r²SCAN+U gives orthorhombic Fe₂MgO₆Pd (Pna2₁) a density of 5.09 g/cm³ and an energy above competing phases of 40 meV/atom.
r²SCAN+U gives monoclinic Cu₂HgO₄Rb₄ (P2₁/c) a density of 4.69 g/cm³ and an energy above competing phases of 38 meV/atom.
r2SCAN gives rhombohedral InSSeTl (R3m) a density of 6.94 g/cm³, an energy above competing phases of 22 meV/atom and a cohesive energy of 3.16 eV/atom.
r2SCAN predicts that orthorhombic AsMnNi (Pnma) has a density of 7.53 g/cm³, an energy above competing phases of 17 meV/atom, a cohesive energy of 3.98 eV/atom and a states at Fermi level of 0.24 per eV per atom.
r2SCAN gives hexagonal Au₂Cu₃La (P6/mmm) a density of 11.21 g/cm³, an energy above competing phases of 85 meV/atom, a cohesive energy of 4.09 eV/atom and a states at Fermi level of 0.50 per eV per atom.
r2SCAN gives monoclinic PSi (Pm) a density of 2.22 g/cm³, an energy above competing phases of 57 meV/atom and a cohesive energy of 4.16 eV/atom. Experiment gives PSi (Cmc21) a density of 2.4 g/cm³ (powder).
PBEsol predicts that monoclinic Ag₂Cs₃ (C2/m) has a density of 2.84 g/cm³, an energy above competing phases of 52 meV/atom and a states at Fermi level of 0.76 per eV per atom.
r2SCAN predicts that Cu3Ge (I4/mmm) has a density of 8.86 g/cm³, an energy above competing phases of 34 meV/atom, a cohesive energy of 3.85 eV/atom and a states at Fermi level of 0.26 per eV per atom.
r2SCAN gives monoclinic La₃O₁₂TaV₂ (C2/c) a density of 5.99 g/cm³, an energy above competing phases of 24 meV/atom and a cohesive energy of 6.85 eV/atom.
r²SCAN+D4 predicts that orthorhombic O₇STe₂ (Pmn2₁) has a density of 4.61 g/cm³ and an energy above competing phases of -47 meV/atom. Experimentally, O7STe2 (Pmn21) has a density of 4.61 g/cm³ (calculated from X-ray cell).
r2SCAN predicts that tetragonal AuCu₃KTe₂ (P4/nmm) has a density of 7.18 g/cm³, an energy above competing phases of 23 meV/atom, a cohesive energy of 3.28 eV/atom and a states at Fermi level of 0.38 per eV per atom.
r2SCAN gives CsNi2P2 (C2/m) a density of 4.89 g/cm³, an energy above competing phases of -53 meV/atom, a cohesive energy of 3.97 eV/atom and a states at Fermi level of 0.27 per eV per atom.
r²SCAN+rVV10 gives monoclinic AsHgO₂ (P2₁/c) a density of 6.89 g/cm³, an energy above competing phases of 60 meV/atom and a cohesive energy of 3.31 eV/atom.
r2SCAN gives tetragonal B₄C₄CaNa (I422) a density of 2.43 g/cm³, an energy above competing phases of 161 meV/atom, a cohesive energy of 5.99 eV/atom and a states at Fermi level of 0.28 per eV per atom.
r2SCAN gives trigonal Ag₄Cs₇ (P3̄m1) a density of 2.48 g/cm³ and a cohesive energy of 1.41 eV/atom.
r²SCAN+rVV10 gives In3SnO6 (C2) (no spin) a density of 6.99 g/cm³ and a cohesive energy of 4.64 eV/atom.
r2SCAN predicts that rhombohedral Mg₃N₇Ti₄ (R3) has a density of 4.46 g/cm³, an energy above competing phases of 9 meV/atom, a cohesive energy of 5.71 eV/atom and a states at Fermi level of 0.16 per eV per atom.
r2SCAN predicts that wadeite-type O₉Si₃TiTl₂ has a density of 5.58 g/cm³, an energy above competing phases of -13 meV/atom and a cohesive energy of 5.90 eV/atom.
r2SCAN gives tetragonal N₅Zr₆ (P4/mmm) a density of 7.08 g/cm³, an energy above competing phases of 40 meV/atom, a cohesive energy of 7.04 eV/atom and a states at Fermi level of 0.55 per eV per atom.
r2SCAN gives hexagonal MnRhSn (P6₃/mmc) a density of 9.21 g/cm³, an energy above competing phases of 26 meV/atom, a cohesive energy of 4.38 eV/atom and a states at Fermi level of 0.38 per eV per atom.
r2SCAN predicts that rhombohedral O₆SnTa₂ (R3m) has a density of 7.80 g/cm³, an energy above competing phases of 24 meV/atom and a cohesive energy of 6.74 eV/atom.
r2SCAN gives cubic Al₃CZr₃ (Fd3̄m) a density of 5.12 g/cm³, an energy above competing phases of 79 meV/atom, a cohesive energy of 5.70 eV/atom and a states at Fermi level of 0.76 per eV per atom.
r2SCAN gives RuS2 (Pbca) a density of 6.04 g/cm³, an energy above competing phases of 24 meV/atom and a cohesive energy of 4.75 eV/atom. Measurements on RuS2 (Pa-3) find a cohesive energy of 4.87 eV per atom (heats of formation). Measurements on RuS2 (laurite, pyrite type, Pa-3) find a density of 6 g/cm³.
r2SCAN predicts that rhombohedral F₅Li₄Na (R3̄m) has a density of 2.77 g/cm³, an energy above competing phases of 26 meV/atom and a cohesive energy of 4.27 eV/atom.